cubic Y₂O₃ [Ia-3, #206], interstitial vanadium diffusion, path: the lowest for long-range travel, charge +2 by HSE (remark: the supercell may bias an open shell's anisotropy; not checked against measurements) -> slope of the migration barrier with tensile biaxial strain in the (001) plane (minimum over orientations) -79 meV/%, slope of the migration barrier with tensile biaxial strain in the (001) plane (maximum over orientations) -4 meV/%, slope of the migration barrier with tensile strain under uniaxial stress along [110] (minimum over orientations) -85 meV/%, slope of the migration barrier with tensile strain under uniaxial stress along [110] (maximum over orientations) 63 meV/%
Si2N2O [Cmc21], Mo migration by the interstitial mechanism, path: the lowest for long-range travel along one line, charge +2 by HSE (remark: a rival form or path lies close; the supercell may bias an open shell's anisotropy; not checked against measurements) -> slope of the migration barrier with tensile biaxial strain in the (001) plane -11 meV/%, slope of the migration barrier with tensile strain under uniaxial stress along [100] -14 meV/%